DFT results

BaFeSi3(100) surface (I4mm), 10.6-Å-thick slab by HISS -> net magnetization 0.52 μB per atom
AgTl2CrCl6(010) surface (C2/m), 13.8-Å-thick slab by HSE06 -> net magnetization 0.30 μB per atom
FeCoPtNi(100) surface (I-4m2), 5.5-Å-thick slab by r²SCAN+rVV10 -> net magnetization 1.60 μB per atom
Ca2FeReO6 (P21/c), (010) surface, 5.5 Å film by PBEsol -> net magnetization 0.30 μB per atom
Ru2Co (P-3m1) by HISS -> net magnetization 1.09 μB per atom
CrCo5Al4 (P4/mmm), (110) surface, 8.0 Å film by r2SCAN -> net magnetization 0.47 μB per atom
SmRuGe (P4/nmm) by r2SCAN -> net magnetization 2.00 μB per atom
MnAu2Sn6 (Immm) by HSE06 -> net magnetization 0.39 μB per atom
MnCuGa, (11-20) thin film, thickness ~8 Å, Ag replacing the outermost Cu atoms by HISS -> net magnetization 1.36 μB per atom
RhNi2Pt2 (C2/m) by r2SCAN -> net magnetization 0.68 μB per atom
WIr3Co2(110) surface (C2/m), 10.1-Å-thick slab by r2SCAN -> net magnetization 0.69 μB per atom
Pd7Ni5 (C2/m), (100) surface, 10.9 Å film by SOGGA -> net magnetization 0.51 μB per atom